Simulation summary

Calculations on ordered ZrBr$_{2.5}$Cl$_{1.5}$ in P1 (-1.2% isotropic strain within the (010) plane) with LDA yield an energy relative to the unstrained cell of 1.074 meV/atom and a mean in-plane stress, positive in tension of -0.528 GPa.